First-principles data

formula & space group & case & functional & remark & result \\
\hline
FeCo$_2$Pt & P4mm & (110) slab, 3.7 Å thick & PET-OMat-S (machine-learned potential) & - & surface energy 2.22 J/m2 \\
CaCu$_4$In & F$\bar{4}$3m & neutral Ca on the In site, 24 atoms per supercell & r²SCAN+SOC & - & density of states within about 0.4 eV of the Fermi level 0.359 states/eV per atom \\
BaMg & P4/mmm & - & r2SCAN & - & volume 42.0 Å³/atom \\
AuPS2 & - & neutral P vacancy in a sheet, 32-atom cell & PBEsol & doubtful & electron affinity 5.26 eV \\
V4Ga3Si5 & P1 & - & r2SCAN & - & density 4.963 g/cm³; mean distance to the nearest neighbour 2.514 Å; lattice constant a 5.003 Å; lattice constant b 5.043 Å; lattice constant c 8.757 Å; mean distance from Ga to its 8 nearest neighbours 2.676 Å \\
Sc$_6$Ir$_5$Pt & Cmmm & (010) slab, 13.3 Å thick & PET-OMAD-S (machine-learned potential) & - & surface energy 1.89 J/m2 \\
La$_2$Ir$_4$GaSi$_3$ & C222 & substitutional Ca on the La site, 1 of 6 replaced & rev-vdW-DF2 & doubtful: it includes the strain energy of another functional's geometry & substitution energy 0.65 eV \\
Ca$_2$MgAl$_3$ & R$\bar{3}$m & - & HSE06 & - & density of states within about 0.4 eV of the Fermi level 0.449 states/eV per atom \\
YCu$_4$As$_2$ & P4$_2$/mnm & (100) slab, 11.0 Å thick & r2SCAN & - & surface energy 1.06 J/m2 \\
Mn$_2$HfWO$_8$ & Cmmm & (010) slab, 7.0 Å thick & HSE06 & not the ground state & computed band gap 3.03 eV \\
Sc5CoNi4 & P4/mmm & (110) surface, 8.8 Å film & r2SCAN & doubtful & work function 3.60 eV \\
thallium cobalt trichloride & P6$_3$/mmc & - & HSE06 & - & largest spin moment on one atom 2.694 μB \\